orthorhombic C$_{4}$H$_{6}$N$_{2}$Te$_{2}$Ge [Pmmn], P = 2 GPa
functional: rVV10
remark: doubtful: the cell isn't fully relaxed
atomic volume: 13.9 Å3/atom

CoCu2 [P21/m]
functional: DFT (r2SCAN)
remark: not the ground state; doubtful: it includes the strain energy of another functional's geometry
formation energy: 0.21 eV/atom

Sr2RuSnO6 [P4/mmm]
functional: DFT-PBEsol
DOS within ~0.2 eV of E$_{F}$: 0.385 states/eV per atom
spin polarization near the Fermi level: 14.36 %
maximum spin magnetic moment on a single atom: 0.406 Bohr magnetons

Y2Sc2BiS3 [Cmmm]
functional: hybrid DFT (HSE06)
theoretical energy band gap: 0.00 eV

NiGa2S4 [C2/m], -4.5% biaxial strain in the (001) plane, other dimensions held
functional: r²SCAN+D3(BJ)
maximum spin magnetic moment on a single atom: 1.279 Bohr magnetons

orthorhombic Sm$_{3}$Co$_{9}$Ga$_{2}$Si$_{4}$ [Cmmm]
functional: DFT-PBE
unit cell dimension a: 9.021 angstrom
b-axis length: 15.90 angstrom
unit-cell edge length c: 3.625 angstrom

tetragonal ordered Sr$_{0.5}$Ca$_{0.5}$Te$_{2}$ [P4/nbm], ε = +1.6% along [110], all other strain components zero
functional: DFT-PBEsol
energy relative to the unstrained structure: 2.239 meV per atom
uniaxial normal stress (compression negative): 1.474 GPa

Y4LaSb5 [I4/m]
functional: mBEEF
DOS within ~0.2 eV of E$_{F}$: 0.108 states/eV per atom

Ca4MgTe5 [R-3m]
functional: hybrid DFT (HSE06)
theoretical energy band gap: 2.33 eV

trigonal Co$_{2}$AgCuAl$_{6}$ [P3m1], P = 3 GPa
functional: r²SCAN-L
theoretical energy band gap: 0.00 eV

cubic HfNbF$_{6}$ [Fm$\bar{3}$m], (111) in-plane biaxial strain of +0.5%
functional: DFT-PBEsol
DOS within ~0.2 eV of E$_{F}$: 1.222 states/eV per atom
energy relative to the unstrained structure: -0.029 meV per atom
avg. in-plane stress (+ = tension): -0.025 GPa

orthorhombic Mn$_{2}$CuAl$_{5}$ [Amm2]
functional: DFT (LDA)
net spin moment: 0.49 μB per atom